PBEsol on HSE06 geometries predicts that a C–C defect pair (C_N–C_N) in zinc-blende boron nitride (charge +1, spin 1/2, about C2v symmetry, nucleus: B with 4 N at 1.54 to 1.56 Å, 3.83 Å from the atom with the most spin, mean of 2 alike) has an a_iso(¹¹B) of 1.41 MHz, a ¹¹B anisotropic hyperfine constant b (A∥ = a + 2b) of 1.51 MHz, a C_Q(¹¹B) of 0.09 MHz and a Voronoi spin population of the atom of 0.009 electrons.